Relaxed structures from a DFT study of the etch step (*Si)SiF3 + H2O(g) → *SiH + SiF3(OH)(g) (H2O breaking the last Si-Si back bond; once the site has reacted with 2 F2) on Si(110), with one F on each top Si atom

They can include metastable forms, forms that only their symmetry keeps from distorting, and reference structures, such as a clean host or a free molecule. Many lattices were held, and may come from another functional. Learned potentials proposed many of the starting structures, and made any amorphous part.

A slab (16 F, 14 H, 1 O and 60 Si atoms), relaxed in r2SCAN+rVV10 with the first 24 atoms held:
91
Lattice="11.531 0 0 0 10.8715 0 0 0 27.5" pbc="T T F"
H 0 0.874 6
H 3.844 0.874 6
H 7.687 0.874 6
H 1.922 3.203 6
H 5.766 3.203 6
H 9.609 3.203 6
H 0 6.309 6
H 3.844 6.309 6
H 7.687 6.309 6
H 1.922 8.639 6
H 5.766 8.639 6
H 9.609 8.639 6
Si 0 0 7.214
Si 3.844 0 7.214
Si 7.687 0 7.214
Si 1.922 4.077 7.214
Si 5.766 4.077 7.214
Si 9.609 4.077 7.214
Si 0 5.436 7.214
Si 3.844 5.436 7.214
Si 7.687 5.436 7.214
Si 1.922 9.513 7.214
Si 5.766 9.513 7.214
Si 9.609 9.513 7.214
Si 3.852 1.362 9.121
Si 7.683 1.361 9.125
Si 11.529 1.362 9.115
Si 1.925 2.717 9.124
Si 5.769 2.733 9.14
Si 9.605 2.72 9.121
Si 3.846 6.795 9.125
Si 7.683 6.789 9.134
Si 11.527 6.803 9.126
Si 5.768 8.145 9.109
Si 1.924 8.151 9.133
Si 9.599 8.155 9.141
Si 1.932 4.111 11.023
Si 9.594 4.108 11.02
Si 3.879 5.422 11.029
Si 11.527 5.448 11.046
Si 5.775 9.522 11.002
Si 11.524 10.841 11.005
Si 3.85 10.868 11.035
Si 7.682 0.016 11.056
Si 5.765 4.013 11.113
Si 7.653 5.424 11.05
Si 1.926 9.512 11.056
Si 9.593 9.504 11.077
Si 11.52 1.408 12.837
Si 3.962 1.424 12.894
Si 7.56 1.431 12.933
Si 1.959 2.677 12.875
Si 9.56 2.692 12.878
Si 3.882 6.818 12.922
Si 5.791 8.172 12.918
Si 0.004 6.789 12.987
Si 7.671 6.768 12.991
Si 1.93 8.169 13.004
Si 9.598 8.168 13.041
Si 5.749 2.943 13.214
Si 7.649 0.045 14.843
Si 0.002 0.133 14.764
Si 1.93 3.994 14.792
Si 9.668 3.976 14.812
Si 5.778 9.504 14.833
Si 3.873 10.86 14.754
Si 0.022 5.335 14.852
Si 3.486 5.695 14.931
Si 1.881 9.636 14.882
Si 9.634 9.655 14.92
Si 8.04 5.609 15.023
F 2.891 6.846 15.868
F 6.942 4.941 15.976
F 4.62 5.144 15.961
F 8.568 6.79 15.962
F 3.972 0.959 16.13
F 0.07 1.096 16.057
F 9.613 3.016 16.104
F 2.142 3.097 16.125
F 5.745 8.503 16.102
F 7.493 0.991 16.163
F 0.014 6.224 16.194
F 1.745 9 16.349
H 5.164 3.77 16.383
F 9.787 8.965 16.36
H 4.756 2.122 16.473
O 5.328 2.886 16.841
F 7.663 3.116 18.088
Si 6.187 2.698 18.268
F 5.998 1.2 18.624
F 5.511 3.617 19.325

A slab (16 F, 14 H, 1 O and 60 Si atoms), relaxed in r2SCAN+rVV10 with the first 24 atoms held:
91
Lattice="11.531 0 0 0 10.8715 0 0 0 27.5" pbc="T T F"
H 0 0.874 6
H 3.844 0.874 6
H 7.687 0.874 6
H 1.922 3.203 6
H 5.766 3.203 6
H 9.609 3.203 6
H 0 6.309 6
H 3.844 6.309 6
H 7.687 6.309 6
H 1.922 8.639 6
H 5.766 8.639 6
H 9.609 8.639 6
Si 0 0 7.214
Si 3.844 0 7.214
Si 7.687 0 7.214
Si 1.922 4.077 7.214
Si 5.766 4.077 7.214
Si 9.609 4.077 7.214
Si 0 5.436 7.214
Si 3.844 5.436 7.214
Si 7.687 5.436 7.214
Si 1.922 9.513 7.214
Si 5.766 9.513 7.214
Si 9.609 9.513 7.214
Si 3.849 1.358 9.119
Si 7.689 1.358 9.132
Si 11.519 1.362 9.122
Si 1.921 2.71 9.123
Si 5.767 2.719 9.12
Si 9.605 2.725 9.128
Si 3.848 6.803 9.122
Si 7.69 6.789 9.139
Si 11.528 6.796 9.12
Si 1.917 8.148 9.121
Si 5.778 8.152 9.124
Si 9.607 8.157 9.136
Si 11.518 0.003 11.036
Si 1.933 4.09 11.025
Si 5.758 4.077 11.033
Si 9.611 4.094 11.04
Si 0.008 5.441 11.037
Si 3.843 5.449 11.038
Si 1.904 9.53 11.017
Si 5.792 9.5 11.05
Si 3.85 10.826 11
Si 7.698 0.012 11.065
Si 7.682 5.432 11.068
Si 9.601 9.496 11.076
Si 3.845 1.295 12.899
Si 0.014 1.403 12.922
Si 1.976 2.718 12.925
Si 5.73 2.669 12.904
Si 0.021 6.809 12.948
Si 3.79 6.856 12.921
Si 7.701 1.38 12.991
Si 9.635 2.755 12.961
Si 7.649 6.712 13.046
Si 5.764 8.141 12.974
Si 9.577 8.116 13.005
Si 1.896 8.225 12.956
H 5.557 3.513 14.111
Si 11.515 0.064 14.834
Si 0.247 5.438 14.842
Si 2.134 4.035 14.867
Si 9.896 4.087 14.888
Si 5.769 9.507 14.891
Si 9.627 9.544 14.893
Si 1.883 9.599 14.893
Si 3.855 10.856 14.857
Si 7.685 10.868 14.906
Si 8.004 5.423 15.041
Si 3.73 5.74 14.986
F 5.27 5.682 15.371
F 7.109 4.185 15.519
F 3.909 0.978 16.14
F 1.992 3.048 16.129
F 0.2 6.378 16.143
F 3.133 6.705 16.098
F 0 0.971 16.158
F 7.652 0.953 16.193
F 9.872 3.119 16.166
F 7.961 6.501 16.199
F 5.738 8.558 16.185
F 9.722 8.657 16.225
F 1.751 8.817 16.283
H 4.027 2.78 17.073
O 4.506 3.616 17.101
F 6.867 2.986 18.132
F 6.003 5.382 18.179
Si 5.584 3.878 18.268
F 4.974 3.59 19.685

A slab (16 F, 14 H, 1 O and 60 Si atoms), relaxed in r2SCAN+rVV10 with the first 24 atoms held:
91
Lattice="11.531 0 0 0 10.8715 0 0 0 27.5" pbc="T T F"
H 0 0.874 6
H 3.844 0.874 6
H 7.687 0.874 6
H 1.922 3.203 6
H 5.766 3.203 6
H 9.609 3.203 6
H 0 6.309 6
H 3.844 6.309 6
H 7.687 6.309 6
H 1.922 8.639 6
H 5.766 8.639 6
H 9.609 8.639 6
Si 0 0 7.214
Si 3.844 0 7.214
Si 7.687 0 7.214
Si 1.922 4.077 7.214
Si 5.766 4.077 7.214
Si 9.609 4.077 7.214
Si 0 5.436 7.214
Si 3.844 5.436 7.214
Si 7.687 5.436 7.214
Si 1.922 9.513 7.214
Si 5.766 9.513 7.214
Si 9.609 9.513 7.214
Si 0.012 1.396 9.09
Si 3.86 1.368 9.125
Si 7.674 1.368 9.129
Si 1.945 2.723 9.116
Si 9.597 2.719 9.122
Si -0.001 6.786 9.113
Si 3.852 6.775 9.146
Si 7.665 6.781 9.129
Si 1.923 8.141 9.128
Si 9.602 8.134 9.099
Si 5.757 8.15 9.12
Si 5.769 2.748 9.196
Si 9.631 9.584 10.929
Si 0.011 0.047 10.983
Si 7.683 0.004 11.038
Si 1.944 4.069 11.038
Si 9.579 4.076 11.039
Si 0.002 5.383 10.993
Si 1.908 9.533 11.023
Si 5.761 9.53 11.018
Si 3.831 10.865 11.026
Si 3.867 5.416 11.082
Si 7.665 5.428 11.059
Si 5.765 4.023 11.233
Si 0.038 6.796 12.832
Si 7.789 6.945 12.842
Si 9.722 8.207 12.773
Si 11.475 1.438 12.871
Si 3.882 6.839 12.945
Si 1.921 8.164 12.928
Si 5.796 8.207 12.946
Si 3.797 1.276 12.989
Si 7.669 1.252 13.028
Si 1.92 2.71 12.952
Si 9.528 2.735 12.964
Si 5.721 2.583 13.204
F 6.395 5.048 14.607
Si 11.449 0.077 14.737
Si 11.465 5.493 14.746
Si 9.689 9.422 14.736
Si 1.806 4.116 14.824
Si 7.87 5.714 14.799
Si 1.737 9.525 14.845
Si 9.595 4.136 14.872
Si 5.728 9.476 14.937
Si 3.718 10.707 14.869
Si 7.762 10.66 14.942
Si 3.382 5.849 15.016
F 7.673 2.737 15.365
Si 6.048 2.87 15.613
F 2.57 7.027 15.73
F 9.834 8.438 15.996
F 11.442 0.98 16.064
O 4.197 3.103 16.075
F 4.513 5.631 16.12
F 11.498 6.361 16.097
F 7.765 6.571 16.126
F 3.412 0.707 16.239
F 5.862 1.372 16.179
F 1.639 3.248 16.179
F 5.614 8.433 16.156
H 3.772 2.24 16.311
F 9.883 3.396 16.262
F 1.432 9.011 16.337
F 8.149 0.422 16.368
H 4.142 3.707 16.833
F 6.292 3.859 16.855

A slab (16 F, 14 H, 1 O and 60 Si atoms), relaxed in r2SCAN+rVV10 with the first 24 atoms held:
91
Lattice="11.531 0 0 0 10.8715 0 0 0 27.5" pbc="T T F"
H 0 0.874 6
H 3.844 0.874 6
H 7.687 0.874 6
H 1.922 3.203 6
H 5.766 3.203 6
H 9.609 3.203 6
H 0 6.309 6
H 3.844 6.309 6
H 7.687 6.309 6
H 1.922 8.639 6
H 5.766 8.639 6
H 9.609 8.639 6
Si 0 0 7.214
Si 3.844 0 7.214
Si 7.687 0 7.214
Si 1.922 4.077 7.214
Si 5.766 4.077 7.214
Si 9.609 4.077 7.214
Si 0 5.436 7.214
Si 3.844 5.436 7.214
Si 7.687 5.436 7.214
Si 1.922 9.513 7.214
Si 5.766 9.513 7.214
Si 9.609 9.513 7.214
Si 0.01 1.395 9.089
Si 3.86 1.364 9.132
Si 7.67 1.372 9.123
Si 1.946 2.72 9.117
Si 9.596 2.718 9.118
Si 0.004 6.788 9.11
Si 3.854 6.772 9.147
Si 7.666 6.784 9.129
Si 1.929 8.143 9.129
Si 9.605 8.135 9.101
Si 5.757 8.151 9.121
Si 5.764 2.748 9.197
Si 9.633 9.579 10.938
Si 0.016 0.046 10.982
Si 1.946 4.059 11.043
Si 9.576 4.083 11.029
Si 0.008 5.377 10.983
Si 1.917 9.543 11.018
Si 5.751 9.526 11.024
Si 7.681 10.865 11.02
Si 3.835 0.009 11.052
Si 3.861 5.413 11.084
Si 7.657 5.428 11.056
Si 5.764 4.022 11.238
Si 0.04 6.804 12.807
Si 7.752 6.939 12.846
Si 9.701 8.183 12.773
Si 11.515 1.441 12.865
Si 9.558 2.715 12.937
Si 1.908 8.181 12.918
Si 3.824 1.274 13.034
Si 7.687 1.266 12.99
Si 1.953 2.727 12.977
Si 3.843 6.827 12.952
Si 5.758 8.196 12.95
Si 5.771 2.591 13.218
Si 11.443 0.079 14.725
F 6.43 5.013 14.736
Si 11.516 5.507 14.715
Si 9.689 9.42 14.719
Si 9.662 4.151 14.785
Si 7.903 5.689 14.785
Si 7.733 10.623 14.826
Si 1.838 4.104 14.884
Si 1.722 9.522 14.851
Si 5.687 9.473 14.935
Si 3.686 10.727 14.959
Si 3.364 5.867 15.054
F 3.988 3.018 15.495
Si 5.611 2.884 15.652
F 2.493 7.036 15.715
O 7.522 2.939 15.986
F 9.789 8.494 16.023
F 11.361 0.966 16.06
F 5.686 1.349 16.136
F 4.557 5.802 16.084
F 11.422 6.378 16.062
F 8.117 0.534 16.241
H 7.888 2.032 16.166
F 1.558 3.246 16.205
F 9.941 3.394 16.188
F 7.894 6.484 16.158
F 5.708 8.445 16.171
F 3.356 0.601 16.342
F 1.355 9.003 16.326
H 7.625 3.427 16.821
F 5.622 3.77 16.993

A slab (16 F, 14 H, 1 O and 60 Si atoms), relaxed in r2SCAN+rVV10 with the first 24 atoms held:
91
Lattice="11.531 0 0 0 10.8715 0 0 0 27.5" pbc="T T F"
H 0 0.874 6
H 3.844 0.874 6
H 7.687 0.874 6
H 1.922 3.203 6
H 5.766 3.203 6
H 9.609 3.203 6
H 0 6.309 6
H 3.844 6.309 6
H 7.687 6.309 6
H 1.922 8.639 6
H 5.766 8.639 6
H 9.609 8.639 6
Si 0 0 7.214
Si 3.844 0 7.214
Si 7.687 0 7.214
Si 1.922 4.077 7.214
Si 5.766 4.077 7.214
Si 9.609 4.077 7.214
Si 0 5.436 7.214
Si 3.844 5.436 7.214
Si 7.687 5.436 7.214
Si 1.922 9.513 7.214
Si 5.766 9.513 7.214
Si 9.609 9.513 7.214
Si 0.017 1.395 9.093
Si 3.849 1.365 9.128
Si 7.677 1.371 9.12
Si 1.943 2.732 9.125
Si 9.602 2.718 9.117
Si 0.005 6.781 9.12
Si 7.669 6.791 9.118
Si 1.923 8.14 9.131
Si 5.753 8.15 9.121
Si 9.613 8.131 9.098
Si 5.763 2.743 9.183
Si 3.85 6.773 9.153
Si 9.651 9.569 10.936
Si 0.021 0.049 10.991
Si 9.579 4.089 11.021
Si 0.004 5.392 11.017
Si 7.671 5.452 11.045
Si 1.899 9.511 11.042
Si 5.746 9.525 11.021
Si 7.69 10.84 10.997
Si 3.815 10.857 11.028
Si 1.944 4.071 11.059
Si 3.857 5.434 11.109
Si 5.769 4.052 11.188
Si 7.776 6.98 12.822
Si 9.723 8.214 12.803
Si 11.5 1.435 12.885
Si 9.54 2.717 12.92
Si 0.016 6.764 12.898
Si 7.708 1.226 12.959
Si 3.798 1.26 12.991
Si 1.941 2.732 12.991
Si 3.86 6.839 13
Si 1.898 8.156 12.968
Si 5.775 8.221 12.963
Si 5.773 2.535 13.066
F 6.238 5.099 14.336
Si 7.733 5.651 14.701
Si 11.447 0.086 14.765
Si 9.495 4.1 14.816
Si 11.423 5.421 14.818
Si 9.675 9.441 14.765
Si 1.829 4.096 14.918
Si 1.743 9.546 14.876
Si 5.733 9.522 14.943
Si 7.767 10.724 14.9
Si 3.714 10.751 14.927
Si 3.4 5.859 15.108
Si 5.723 2.85 15.406
F 4.29 3.341 15.831
F 2.516 6.999 15.799
F 5.816 1.378 15.987
F 9.758 8.438 16.017
F 11.41 1.009 16.075
F 4.614 5.792 16.128
F 7.591 6.417 16.079
F 8.156 0.737 16.191
F 3.431 0.758 16.242
F 1.7 3.181 16.222
F 9.527 3.232 16.16
F 6.864 3.616 16.19
F 11.384 6.294 16.163
F 5.693 8.512 16.193
F 1.423 9.019 16.36
O 5.317 2.753 18.4
H 6.015 2.196 18.759
H 5.426 3.596 18.851

A slab (16 F, 14 H, 1 O and 60 Si atoms), relaxed in r2SCAN+rVV10 with the first 24 atoms held:
91
Lattice="11.531 0 0 0 10.8715 0 0 0 27.5" pbc="T T F"
H 0 0.874 6
H 3.844 0.874 6
H 7.687 0.874 6
H 1.922 3.203 6
H 5.766 3.203 6
H 9.609 3.203 6
H 0 6.309 6
H 3.844 6.309 6
H 7.687 6.309 6
H 1.922 8.639 6
H 5.766 8.639 6
H 9.609 8.639 6
Si 0 0 7.214
Si 3.844 0 7.214
Si 7.687 0 7.214
Si 1.922 4.077 7.214
Si 5.766 4.077 7.214
Si 9.609 4.077 7.214
Si 0 5.436 7.214
Si 3.844 5.436 7.214
Si 7.687 5.436 7.214
Si 1.922 9.513 7.214
Si 5.766 9.513 7.214
Si 9.609 9.513 7.214
Si 0.016 1.394 9.094
Si 3.849 1.364 9.131
Si 7.676 1.37 9.119
Si 1.943 2.732 9.125
Si 9.601 2.717 9.117
Si 0.006 6.78 9.12
Si 7.669 6.794 9.116
Si 1.924 8.142 9.134
Si 5.751 8.15 9.121
Si 9.615 8.13 9.096
Si 5.763 2.742 9.18
Si 3.849 6.772 9.154
Si 9.653 9.564 10.937
Si 0.02 0.048 10.992
Si 9.578 4.088 11.021
Si 0.002 5.392 11.018
Si 7.673 5.453 11.041
Si 1.898 9.512 11.047
Si 5.743 9.523 11.023
Si 7.691 10.832 10.991
Si 3.815 10.861 11.038
Si 1.942 4.072 11.058
Si 3.855 5.435 11.112
Si 5.771 4.056 11.178
Si 7.771 6.976 12.821
Si 9.717 8.212 12.808
Si 11.504 1.439 12.883
Si 9.539 2.714 12.919
Si 0.009 6.761 12.903
Si 7.717 1.214 12.95
Si 3.807 1.277 13
Si 5.798 2.539 13.048
Si 1.94 2.74 12.992
Si 3.854 6.835 13.007
Si 1.893 8.153 12.973
Si 5.77 8.218 12.963
F 6.212 5.118 14.358
Si 7.715 5.657 14.708
Si 11.446 0.089 14.761
Si 9.462 4.091 14.82
Si 11.389 5.416 14.823
Si 9.673 9.445 14.767
Si 1.799 4.102 14.92
Si 5.732 9.518 14.943
Si 1.745 9.554 14.873
Si 7.762 10.726 14.903
Si 3.719 10.756 14.929
Si 3.37 5.862 15.116
Si 5.718 2.873 15.377
F 4.24 3.323 15.699
F 2.488 7.009 15.796
F 5.801 1.396 15.951
F 9.765 8.451 16.023
F 11.413 1.012 16.073
F 4.572 5.77 16.143
F 7.602 6.444 16.074
F 8.143 0.748 16.187
F 1.691 3.178 16.224
F 9.487 3.221 16.161
F 11.354 6.295 16.164
F 5.681 8.501 16.185
F 3.431 0.737 16.272
F 6.776 3.648 16.255
F 1.434 9.047 16.367
H 3.94 2.197 18.08
O 4.705 2.752 18.269
H 5.103 2.365 19.054
